Computed values

A Li dopant on a Ti site (LiTi) in Co7 Ge6 Ti4 (Im-3m) (1/8 substitution) was studied in r2SCAN, where its lattice parameter along the a axis equals 7.583 Å, its mean distance between the dopant and its 12 nearest neighbours equals 2.696 Å and its volume change per atom equals -0.323 %.
Cu7 O12 Sr1 (Im-3) was studied in HSEsol, where its DOS near E_F (about ±0.4 eV) equals 0.212 states/eV per atom.
Within r2SCAN+D3(BJ), a Cu dopant on a Mg site (CuMg) (site 1 of 3) in Ga2 Mg3 O8 Sn1 (Cm) (1/6 substitution) is found to have a total spin moment m_s of the cell of 1 μB and a largest single-site spin moment (m_max) of 0.708 μB.
rhombohedral EuOF was studied in PBEsol+SOC, where its DOS near E_F (about ±0.2 eV) equals 1.652 states/eV per atom, its largest single-site spin moment (m_max) equals 5.971 μB and its magnitude of the largest atomic orbital magnetic moment equals 0.953 μB.
S2 Te4 Zr3 (P3m1) was studied in TM (remark: doubtful), where its DOS near E_F (about ±0.4 eV) equals 0.269 states/eV per atom.
Neutral Li at an interstitial site (Li(i)) in KMgH9C2O10 (P-1) (46-atom cell, chemical potentials of the pure elements) was studied in HSE06, where its formation energy E_f equals 1.15 eV.
Within LDA, neutral antisite Zn on the Ca sublattice (ZnCa) in Ag1 Ca2 Ge3 Zn4 (P-4m2) (30-atom cell, chemical potentials of the pure elements) (remark: doubtful: it includes the strain energy of another functional's geometry) is found to have a formation energy E_f of 2.97 eV.
A neutral Ir-on-Na antisite in NaRaIrH6 (F-43m) (36-atom cell, from the pure elements) was studied in r2SCAN+rVV10 (remark: doubtful: the run may have ended in a false, metastable or unconverged electronic or spin state), where its formation energy E_f equals 7.35 eV.
Within r2SCAN+rVV10, substitutional Mo (MoSi) in Si-III (1/64 substitution) is found to have an energy of substitution of 1.89 eV.
Within LDA, neutral antisite Sn on the Si sublattice (SnSi) (site 3 of 3) in ordered Sn0.25Si0.25Ge0.5 (Pmm2) (32-atom cell, chemical potentials of the pure elements) (remark: doubtful: it includes the strain energy of another functional's geometry) is found to have a formation energy E_f of -0.31 eV.
the Al2 Cu1 Ni2 Ti1 (0 1 0) surface (Amm2) (slab thickness = 6.3 Å) was studied in PBEsol, where its calculated electronic band gap equals 0.00 eV.
Ti2NiAl (I4/mmm) was studied in r2SCAN, where its lattice parameter along the a axis equals 4.141 Å and its lattice constant c equals 13.54 Å.